Computed values

monoclinic InNi3Sc4 in C2/m | hybrid DFT (HSE06) | density of states within about 0.4 eV of the Fermi level 0.475 states/eV per atom
tetragonal Ni2Nb in I4/mmm | DFT (r2SCAN) | density of states within about 0.4 eV of the Fermi level 0.541 states/eV per atom
monoclinic NiCu5Sc2Ge in Cm | SevenNet-0 (machine-learned potential) | shear modulus (Hill average) 27.76 GPa | Young's modulus (Hill average) 76.80 GPa | highest zone-centre vibration of the computed cell 314.1 cm⁻¹ | energy of mixing from Sc2Ni6Ge and Sc2Cu6Ge in the C2/m structure -11.75 meV/atom | Poisson's ratio (Hill average) 0.383 | longitudinal speed of sound in a polycrystal 4.604 km/s
BaPd2Ga in Pmmn, neutral Ba interstitial, 32-atom cell, from the pure elements | hybrid DFT (HSE06) (remark: doubtful: it includes the strain energy of another functional's geometry) | formation energy 2.00 eV